DFT results

crystal	space group	case	theory	remark	result
Ti substituting for In, with extra H, close to the interface of amorphous Al<sub>2</sub>O<sub>3</sub> with bixbyite-type In<sub>2</sub>O<sub>3</sub>(001)	-	3.7 Å inside the bixbyite In<sub>2</sub>O<sub>3</sub> layer, measured from interface 1	r2SCAN meta-GGA	one site in one model; not checked against measurements	binding energy (positive if bound) relative to a free H atom (Fermi level at the VBM of bixbyite In2O3) 3.89 eV; binding energy (positive if bound) relative to a free H atom (Fermi level at mid-gap of bixbyite In2O3) 3.05 eV; binding energy (positive if bound) relative to a free H atom (Fermi level at the CBM of bixbyite In2O3) 2.22 eV
monoclinic HfO<sub>2</sub>	P2<sub>1</sub>/c, monoclinic	sulfur at the oxygen position, at the O site with 3 Hf neighbors (average distance 2.08 Å), spin moment 0 μB in the +4 charge state and 1 μB in the +3 charge state, with the +3 charge state in a metastable structure	HISS	it has rearranged away from the named sites; the same atoms are lower as another defect; a lower electronic state was found; one charge is never the lowest (negative U); such values missed their lab check	vertical emission energy if radiative (electron capture at charge +4) 1.89 eV
reconstructed, F-bearing fluorinated monoclinic ZrO<sub>2</sub>(-111) surface with 6.0 HF adsorbed per nm²	-	removal of one surface atom as ZrF4(g), 1.33 nm² supercell	RPBE//r2SCAN+rVV10	not checked against measurements; a rebuilt layer, which a real surface needn't reach; an upper bound	removal energy (at the easiest site found, with any ligands taken from the surface) 0.66 eV
interstitial H in a stack of amorphous HfO<sub>2</sub> between W(110) electrodes with 6.2 more O per nm²	-	3.8 Å deep in the electrode from interface 1, areal density 8.8×10¹³ cm⁻²	r2SCAN meta-GGA	one site in one model; not checked against measurements	formation energy at the electrode's Fermi level (against H2 molecules) 0.76 eV
SiCl<sub>4</sub> → SiCl<sub>3</sub> + Cl (gas phase)	-	-	r2SCAN-D4//ωB97X-D3(BJ)	not checked against measurements	bond dissociation energy at 0 K 4.53 eV
wurtzite AlN with Sc on 16.7% of the cation sites	-	(0001) film at -3% biaxial strain, one quasi-random Al40Sc8N48 cell	r2SCAN meta-GGA	not checked against measurements	static permittivity perpendicular to c (at fixed strain) 8.33; static permittivity along c (at fixed strain) 9.92
bare Rh(111)	-	C atom (in C4H10AlO; bonded to H, O and 2 C) of reacted AlMe2(OiPr) (split into C4H10AlO (on Rh) and CH3 (on Rh)), coverage 1.01 per nm²	PBEsol ΔSCF on r2SCAN+rVV10 geometries	not checked against measurements; other products may be lower	core-level C 1s binding-energy shift (relative to C bonded to H, O and 2 C in gaseous AlMe2(OiPr), after adding the adsorbate-free surface's work function) -0.51 eV
CHCHCHCCHO* + O* → CHCHCHCCO* + OH* step on the (111) surface of Cu	-	-	optB88-vdW//rev-vdW-DF2	the same calculation in rev-vdW-DF2 missed its lab check	activation barrier from the separately adsorbed reactants 1.42 eV